Calculated properties

crystal & space group & method & calculated band gap [eV] \\
\hline
KAgF4 & I4/mcm & DFT-PBEsol & 1.81 \\